Simulation summary

With PET-MAD-S 1.6 (machine-learned potential), we obtain for Cd2PI (P3m1) a lowest q = 0 optical phonon frequency ν_opt (minus sign if imaginary) of 33.28 1/cm.

Calculations on Mg4Se3Te (Cm) with PBEsol yield a lowest q = 0 optical phonon frequency ν_opt (minus sign if imaginary) of 44.65 1/cm.

Calculations on Li2ScBiS4 (#12) with PET-OMat-S+D3(BJ) (machine-learned potential) yield a lowest q = 0 optical phonon frequency ν_opt (minus sign if imaginary) of 81.15 1/cm.

With PBE, we obtain for NiCuAl2 (P4/mmm) a lowest q = 0 optical phonon frequency ν_opt (minus sign if imaginary) of 145.3 1/cm.

With PBE, we obtain for In2GaAl2P5 (R3m) a lowest q = 0 optical phonon frequency ν_opt (minus sign if imaginary) of 44.15 1/cm.

Calculations on TiSiC2 (#186) with MACE-MPA-0 (machine-learned potential) yield a lowest q = 0 optical phonon frequency ν_opt (minus sign if imaginary) of 97.35 1/cm.

Calculations on CdZn4Se3Te2 (#160) with Stillinger-Weber (force field) yield a lowest q = 0 optical phonon frequency ν_opt (minus sign if imaginary) of 35.51 1/cm.

With MACE-MPA-0 (machine-learned potential), we obtain for IrPtSi2 (#11) a lowest q = 0 optical phonon frequency ν_opt (minus sign if imaginary) of 54.13 1/cm.

Calculations on WV2MoO10 (#81) with SevenNet-l3i5+D3(BJ) (machine-learned potential) (remark: doubtful: it relaxed to a cell whose proportions differ from the given one's by over 8%) yield a lowest q = 0 optical phonon frequency ν_opt (minus sign if imaginary) of 93.09 1/cm.

Calculations on NbWC (P3m1) with PBEsol yield a lowest q = 0 optical phonon frequency ν_opt (minus sign if imaginary) of 167.7 1/cm.

With LDA, we obtain for TiTaW2 (#35) a lowest q = 0 optical phonon frequency ν_opt (minus sign if imaginary) of 80.49 1/cm.

With PBEsol, we obtain for InAl2P2As (#44) a lowest q = 0 optical phonon frequency ν_opt (minus sign if imaginary) of 77.58 1/cm.